Calculated properties

| compound | system | theory | remark | thermodynamically stable charge state for EF at the Al0.25Ga0.75N valence band maximum [e] | q (EF at Al0.25Ga0.75N CBM) [e] |
|---|---|---|---|---|---|
| Si DB backed by three N atoms near the interface of Si3N4 with the polar faces of Al0.25Ga0.75N | depth 5.1 Å in a-Si3N4 from interface 2 with the N face (000-1) of Al0.25Ga0.75N | HISS | one site in one model; shallow levels aren't counted | 1 | -1 |